Calculated properties

Calculations on a neutral N vacancy defect (next to 4 Al and 2 Sc) in ordered Sc0.25Al0.75N (Pm-3m, no. 221) (32-atom host supercell, chemical potentials taken from the elemental phases) with SevenNet-l3i5 (machine-learned potential) yield a formation energy E_f of 4.5 eV.
Calculations on P substituting for S (6-fold site) in CsFeS2 (Imm2) (1 in 16) with PBE yield a total magnetic moment per cell of 1 μ_B and a highest spin moment of any atom of 2.691 μ_B.